DFT results

Q: What does DFT-r2SCAN give for BaPt<sub>3</sub>In<sub>4</sub> (P4/mmm, tetragonal)?
A: The calculated bandgap energy is 0.0 eV.

Task: estimate the DFT-HSE06 result for Sc<sub>2</sub>CrHfS<sub>6</sub> (R3, rhombohedral).
Answer: calculated bandgap energy 1.5 eV

Q: What does DFT-HSE06 give for K2MgCdSb2 (P-4m2)?
A: The calculated bandgap energy is 1.1 eV.

Task: estimate the r2SCAN+rVV10 result for C<sub>14</sub>H<sub>10</sub>BrNO<sub>2</sub> (Cc, monoclinic).
Answer: calculated bandgap energy 3.0 eV

Task: estimate the DFT-r2SCAN result for Zr3Zn3Ga (Imm2).
Answer: calculated bandgap energy 0.0 eV

Task: estimate the DFT-HSE06 result for PbFeP<sub>2</sub>O<sub>7</sub> (P2<sub>1</sub>/c, monoclinic).
Answer: calculated bandgap energy 4.1 eV

Task: estimate the DFT-HSE06 result for CsIF<sub>6</sub> (R-3, rhombohedral).
Answer: calculated bandgap energy 5.3 eV

Q: What does DFT-HSE06 give for spinel Lu<sub>2</sub>MgSe<sub>4</sub>?
A: The calculated bandgap energy is 2.3 eV.

Q: What does DFT-HSE06 give for Ra<sub>2</sub>FeSbO<sub>6</sub> (Fm-3m, cubic)?
A: The calculated bandgap energy is 3.2 eV.

Q: What does DFT-HSE06 give for LaNi<sub>2</sub>SiH (Cmcm, orthorhombic)?
A: The calculated bandgap energy is 0.0 eV.

Task: estimate the r2SCAN+rVV10 result for AgGaP2S6 (Pbca).
Answer: calculated bandgap energy 2.6 eV

Task: estimate the DFT-r2SCAN result for Ti<sub>2</sub>Te<sub>3</sub> (C2/m, monoclinic).
Answer: calculated bandgap energy 0.0 eV